{"compound": "substrate-free HfO2 film 8 cation layers thick, cut parallel to the (100) plane of the tetragonal P42/nmc crystal", "system": "planes indexed using lattice constants 3.6, 3.6, 5.2 Å, after adsorption of 1 H2O on each face of the 37 Å² cell", "method": "r²SCAN+rVV10", "remark": "this method missed its lab check; it may have no barrier to the lower form; rough, as the bare film leaves this phase; only metastable", "integral adsorption energy per H2O, starting from the uncovered film (negative for exothermic uptake) [eV]": -1.607}
{"compound": "a free-standing (001) film of 3 cation layers cut from polar orthorhombic (Pca21) ZrO2", "system": "polar axis c, with 1 × (OH⁻ added on the positive face and H⁺ added on the negative face) per 27 Å² cell", "method": "one-shot HSE06 on r²SCAN+rVV10 orbitals and geometries", "remark": "not checked against measurements; rough, as the bare film leaves this phase", "total-energy change per pair of compensating surface charges, relative to the bare film, with H2O consumed (negative if favored) [eV]": -0.332}